Compound  Symmetry  Case  Theory  Result
Nb2W2S7Se  P3m1, #156  -  PBE+D3(BJ)  ΔHf -1.01 eV/atom
Ca2Cu  Pnma, #62  uniaxial strain ∥ [100]: +2.4%  PET-OMat-S (machine-learned potential)  E_strained − E_unstrained 1.434 meV atom⁻¹; axial stress under uniaxial loading (tensile positive) 0.626 GPa